First-principles data

Ca2O8TiY3 [Cm], cell parameters taken from Ca2Y3LuO8 / TM / density of states within about 0.4 eV of the Fermi level 0.144 states/eV per atom
AlHRbSb [P6_3mc] / HSE06 hybrid DFT / energy of formation -0.42 eV per atom
AsBa2Br [R-3m] / r2SCAN meta-GGA / mean electron mass 0.46 electron masses
Ge5SiY6 [C2] / DFT (PBEsol) / volume 21.8 Å³ per atom
AlLaO5Ti [C2/c] / B3PW91 / calculated band gap 5.53 eV
Ta2Sn2S7Se [P3m1], +3% shear strain between [11-20] and [1-100] / rVV10 / density of states within about 0.4 eV of the Fermi level 0.345 states/eV per atom / energy relative to the unstrained cell 2.877 meV/atom / shear stress 1.424 GPa
C6H7N3OS [P2_1/c], at p = 2 GPa / HSE06+D3 / calculated smallest direct gap 3.254 eV
ordered CdS0.5Se0.5 [P3m1], under +1.12% shear between [11-20] and [1-100] / DFT (PBEsol) / hole mass (harmonic mean over directions) 0.242 m_e / energy relative to the unstrained cell 0.154 meV/atom / shear stress 0.173 GPa